Calculated properties

[EV93] ordered Rb₀.₄Na₀.₆Br [C2/m, #12] (remark: doubtful): m_h* (harmonic average over directions) = 1.592 m_0
[r2SCAN meta-GGA] RbAg2AuS2 [C2/m], C2/m order with 33% unlike pairs: m_h* (harmonic average over directions) = 0.556 m_0, total energy minus that of the C2/m configuration in which 67% of pairs are unlike = 8.110 meV/atom
[DFT (PBEsol)] Li₉BiSb₂ [Immm, #71], under biaxial strain of -0.75% in the (001) plane: m_h* (harmonic average over directions) = 0.252 m_0, energy relative to the unstrained structure = 0.560 meV/atom, mean in-plane stress σ_∥ (positive = tensile) = -0.696 GPa
[r²SCAN+rVV10] P₄SO₆ [P2₁/c, #14], under 3 GPa: m_h* (harmonic average over directions) = 0.672 m_0
[r²SCAN+rVV10] C₂₄H₂₈N₂O₄ [C2/c, #15], under 2 GPa: m_h* (harmonic average over directions) = 2.425 m_0
[DFT (PBEsol)] ordered Mg₀.₅Cd₀.₅S [P3m1, #156]: m_h* (harmonic average over directions) = 0.508 m_0
[LAK] MgBeSi₂As₄ [I4̄, #82], under biaxial strain of -2% in the (001) plane: m_h* (harmonic average over directions) = 0.294 m_0, energy relative to the unstrained structure = 6.866 meV/atom, mean in-plane stress σ_∥ (positive = tensile) = -2.578 GPa
[BEEF-vdW] Ba₄CuAuSb₂ [P4/mmm, #123], lattice parameters set to Ba₄CuAuAs₂ values: m_h* (harmonic average over directions) = 0.147 m_0
[rev-vdW-DF2] Au₂N₂C₂SO [Pm, #6], lattice parameters set to Ag₂N₂C₂SO values (remark: doubtful): m_h* (harmonic average over directions) = 1.416 m_0
[r2SCAN meta-GGA] YAP (YAlO₃), +3% (100) biaxial strain, out-of-plane dimension fixed: m_h* (harmonic average over directions) = 1.040 m_0, energy relative to the unstrained structure = 26.86 meV/atom, mean in-plane stress σ_∥ (positive = tensile) = 13.58 GPa
[HSE06 hybrid DFT] Cs₆TeSO₈F₂ [F4̄3m, #216], +3% (111) biaxial strain, out-of-plane dimension fixed (remark: doubtful): m_h* (harmonic average over directions) = 5.255 m_0
[r²SCAN+rVV10] CuScBrI₃ [P1, #1]: m_h* (harmonic average over directions) = 1.744 m_0
[GLLB-SC] NaCu₂VS₄ [P4̄2m, #111], +2.4% strain along [110], no Poisson relaxation (remark: doubtful): m_h* (harmonic average over directions) = 0.824 m_0
[GLLB-SC] Pb3CdSeTe3 [Cm], +1% biaxial strain in the (001) plane: m_h* (harmonic average over directions) = 0.328 m_0
[vdW-DF2] α-KrF₂, under 1 GPa (remark: doubtful): m_h* (harmonic average over directions) = 3.648 m_0
[rVV10] p-chloranil (C₆Cl₄O₂), under biaxial strain of +0.75% in the (001) plane (remark: doubtful): m_h* (harmonic average over directions) = 2.318 m_0
[DFT (PBEsol)] anatase TiO2 [I41/amd], +2.25% shear strain between [001] and [110] (remark: doubtful): m_h* (harmonic average over directions) = 1.411 m_0 [observed: unstrained TiO2 (anatase, I41/amd): hole mass 0.8 m_e]
[r2SCAN meta-GGA] Mg4ZnCdO6 [C2], +2% uniaxial strain along [010]: m_h* (harmonic average over directions) = 0.962 m_0, energy relative to the unstrained structure = 3.009 meV/atom, uniaxial stress σ (positive in tension) = 4.883 GPa
[r²SCAN+rVV10] C₆H₁₀S₂ [P2₁/c, #14], under biaxial strain of +0.75% in the (001) plane: m_h* (harmonic average over directions) = 1.521 m_0
[EV93] C₇H₈N₄Te [P2₁, #4]: m_h* (harmonic average over directions) = 5.169 m_0
[rev-vdW-DF2] Hf₄SnS₉Se [P3m1, #156], under 2 GPa: m_h* (harmonic average over directions) = 0.303 m_0
[r2SCAN meta-GGA] hexagonal ZnTe [P6₃mc, #186], +2% axial strain in the [112̄0] direction: m_h* (harmonic average over directions) = 0.291 m_0, energy relative to the unstrained structure = 2.277 meV/atom, uniaxial stress σ (positive in tension) = 1.316 GPa [observed: unstrained ZnTe (phase not stated): hole mass 0.6 m_e (300 K, zincblende and wurtzite not distinguished)]
[SG4] chalcopyrite AgGaS₂: m_h* (harmonic average over directions) = 0.404 m_0
[r2SCAN meta-GGA] Sr₂CN₂H₂ [P3̄m1, #164]: m_h* (harmonic average over directions) = 1.337 m_0